DFT results

Calculations on Al-site Nb in Al4Sb3As (No. 215) (an ordered alloy) with HSE06 hybrid DFT yield a dNN(Nb–As) at q = +1 of 2.55 Å, a Nb displacement from the ideal lattice site, charge state +1 of 0.13 Å, a dNN(Nb–As) at q = 0 of 2.58 Å, a Nb displacement from the ideal lattice site, charge state 0 of 0.13 Å, a dNN(Nb–As) at q = -1 of 2.57 Å and a Nb displacement from the ideal lattice site, charge state -1 of 0.40 Å.
Calculations on In-site Nb in In3AlAs4 (No. 215) (an ordered alloy) with HSE06 hybrid DFT yield a dNN(Nb–As) at q = +2 of 2.49 Å and a Nb displacement from the ideal lattice site, charge state +2 of 0.02 Å.